First-principles data

Compound  Symmetry  Functional  Re(ε) at 633 nm  Imaginary relative permittivity (2nk) at 633 nm
FeCo7  Fmmm  r²SCAN  -9.7  23
Zr5CBi3  P63/mcm  r²SCAN  3.3  23
Gd2Mo2C3  C2/m  r²SCAN  1.2  15
CaCoSi3  Cmmm  r²SCAN  2.8  8.7
CaY3Pt8  P3m1  r²SCAN  -0.36  20
Ca10Sn6F  I-42m  r²SCAN  17  20
NpFe  Fd-3m  r²SCAN  6.4  55
Ca3Pd2Au  Cmmm  r²SCAN  -12  7.7
Y3Cu2Ga  P4/mmm  r²SCAN  -1.2  16
Sr4Ga2Si5  P2/m  r²SCAN  4.5  15
MgCu2-type YPt2  -  r²SCAN  13  36
RuCuAl2  Cmme  r²SCAN  9.1  14
Ti2NbC  C2/m  r²SCAN  2.2  20
L12 Pd3Au  -  r²SCAN  -11  17
Y6P3SeS2  C2/m  r²SCAN  1.3  0.99
Zr3AgN  Cmcm  r²SCAN  -0.51  22
Mg6NiAg5  Immm  r²SCAN  -12  18
simple hexagonal Sn  -  r²SCAN  -34  38
BaAuZn2Sn  I4mm  r²SCAN  -0.05  22
La5RhAu2  Pbam  r²SCAN  -7.4  15
NiPdSi  P-62m  r²SCAN  -2.7  17
VMoRh6  P4/mmm  r²SCAN  -6.2  68
TaNb4Sb4  I4/m  r²SCAN  3.7  20
BaNi2Zn  Pmma  r²SCAN  -1.1  16
Ba2RhAu3In4  P-4m2  r²SCAN  -10  15
Ca2AgGa4Al3  P-4m2  r²SCAN  0.00  21
Ti3TaMn2  P4/mmm  r²SCAN  4.2  22
Pd7ZnSb2Te2  I4/mmm  r²SCAN  -13  17
ScNi2Al3  P6/mmm  r²SCAN  0.58  12
TiSe2  P6_3mc  r²SCAN+rVV10  -0.74  8.7
HfTcSn  I4/mmm  r²SCAN  13  19
BaPd6In12  R-3m  r²SCAN  -13  22